r2SCAN ΔSCF on r2SCAN+rVV10 geometries run on Ru(0001), with a full layer of H in fcc hollows, surface Ru atom (bonded to 3 H and 9 Ru, and to N of the adsorbate; 0.3 Å above the adsorbate-free surface's top heavy atom) beside intact adsorbed NO, coverage 0.99 per nm² (remark: a bond of the surface opens) finished: BE(Ru 3d5/2) relative to the Fermi edge with single-line experimental calibration = 280.06 eV, binding energy offset of the ruthenium 3d5/2 photoemission peak from the substrate's own peak = 0.07 eV, initial-state contribution to the substrate-referenced ruthenium 3d5/2 binding-energy shift = -0.07 eV, ΔBE_final(Ru 3d5/2) vs. substrate peak = 0.14 eV
HSE06 on r2SCAN geometries run on C (space group Fd-3m), Tl_C at the (111) CTB, defect charge of -1 (remark: not checked against measurements) finished: ΔE_seg (site adjacent to the fault plane, nearest position, negative = segregation favored) = -0.606 eV
DD-r2SCAN run on α-quartz SiO2 (space group P3_221), Br substitutional on O, total spin moment of 0 μB in the +1 charge state and 1 μB in the 0 charge state finished: charge-state transition level (+1/0) referenced to the VBM = 7.16 eV, charge-state transition level (+1/0) under the CBM = 3.42 eV
CCSD(T)//ωB97X-D3(BJ) run on gas-phase dissociative ionization e⁻ + GaCl(OiPr) → Ga(OiPr) + Cl⁺ + 2 e⁻ (remark: not checked against measurements) finished: thermochemical reaction threshold ΔE(0 K) = 14.99 eV
CCSD(T)//ωB97X-D3(BJ) run on MoS⁺ formation from gas-phase MoSF (e⁻ + MoSF → MoS⁺ + F + 2e⁻) (remark: not checked against measurements; some of this molecule's thresholds have a large triples correction; spin-contaminated) finished: thermochemical reaction threshold ΔE(0 K) = 12.97 eV
r2SCAN ΔSCF on r2SCAN+rVV10 geometries run on bare Mo(110) surface, C atom (bonded to 3 H and C) of intact adsorbed BuOH, adsorbed at an areal density of 0.89/nm² (remark: its lab check passed, but had no case like this; the hole is probably overscreened in this small cell) finished: BE(C 1s) relative to the Fermi edge with single-line experimental calibration = 284.88 eV
scalar-relativistic r2SCAN run on an isolated pair of neutral Ar and Cr atoms, lowest electronic state found, head-on collision, by centre-of-mass energy (remark: not checked against measurements) finished: turning-point distance for a collision energy of 1 eV = 2.150 Å, turning-point distance for a collision energy of 3 eV = 1.859 Å, turning-point distance for a collision energy of 10 eV = 1.535 Å, turning-point distance for a collision energy of 30 eV = 1.242 Å, turning-point distance for a collision energy of 100 eV = 0.932 Å, turning-point distance for a collision energy of 300 eV = 0.705 Å
rev-vdW-DF2 on r2SCAN+rVV10 geometries run on porous organosilicate glass (SiCOH) with two methyl groups to three Si (modelled as Si27C18O45H54), reaction Si-O + HF → Si-F + H-O of one molecule with one Si-O bond, at one 1.63 Å bond picked as typical, with the attacked Si bonded to 3 O and 1 C, and the leaving O to 2 Si at an angle of 133° to the bond (remark: the same calculation in r2SCAN+rVV10 missed its lab check on reaction energies; the glass is a bond-switching model) finished: E(product) − E(empty glass) − E(free molecule) = -0.26 eV